Computed values

When SnHfTe4 (Cmc2_1) is calculated with vdW-DF3-opt2, the volume is 31.1 Å³/atom.
When Sn8Be7NaAs16 (I-4) is calculated with r²SCAN, the volume is 23.0 Å³/atom.
We ran r²SCAN on ZnAu3Ba3 (Imm2) and found that its shear modulus is 14 GPa and its Young's modulus is 37 GPa.
When Si-site Bi (Bi_Si) in moganite (silica) is calculated with the study of a defect (r2SCAN, against HSE06's band edges, with one trapped carrier's self-interaction removed), the defect's formation energy in mid-gap, under the growth that favours it is 3.00 eV.
When olivine InLiGeO4 is calculated with r²SCAN, the density is 5.25 g/cm³, the energy above competing phases is -10 meV/atom and the cohesive energy is 4.72 eV/atom.
We ran HSE06, of the electrons alone, at long wavelengths on Hf2GeSiO8 (I-4) and found that its birefringence is 0.031 and its refractive index is 1.995.
We ran r²SCAN on RhMn2Se4 (C2/m) and found that its formation energy is -0.68 eV/atom.
When TiV2O4 (Fd-3m) is calculated with HSE06, the largest atomic moment is 2.15 μB, the magnetisation is 0.00 T and the lead of parallel spins over the best other order is -156 meV per magnetic atom.